Computed values

DFT (PBEsol) run on Pb2SeTe (Pmmn), Sb substituting for Te, 1 in 8 finished: computed gap between filled and empty levels = 0.000 eV
optB88-vdW run on In7GaP3As5 (P1, #1) finished: computed gap between filled and empty levels = 0.029 eV
DFT (r2SCAN) run on AgP2VS6, Zn substituting for P in a sheet, 1 in 4 (remark: not the ground state) finished: computed gap between filled and empty levels = 0.300 eV
hybrid DFT (HSE06) run on In7P6Sb (Cm), Cd substituting for In (site 5 of 7), 1 in 21 finished: computed gap between filled and empty levels = 0.000 eV
DFT-LDA run on SbTe (P-3m1, #164), substitutional lithium on the antimony site (LiSb) (site 2 of 3), dopant: Li, 16.7% finished: computed gap between filled and empty levels = 0.000 eV
r2SCAN+D3(BJ)-ATM run on Ga2B5P6Sb (R3m, #160), neutral antimony antisite on the gallium site (SbGa) (3-fold site), 42-atom supercell finished: computed gap between filled and empty levels = 0.000 eV
BEEF-vdW run on Ga5Al3P5As3 (Pm, #6), substitutional oxygen on the phosphorus site (OP) (site 5 of 5), 1 of 10 replaced (remark: doubtful: the moment doesn't fit the electron count, so bands are partly filled on this k-mesh) finished: computed gap between filled and empty levels = 0.000 eV
hybrid DFT (HSE06) run on BaVS2O8 (R-3, #148), substitutional chromium on the vanadium site (Cr_V), 1 of 4 replaced finished: computed gap between filled and empty levels = 3.562 eV, net spin moment of the cell = 13 μB, largest spin moment on one atom = 3.424 μB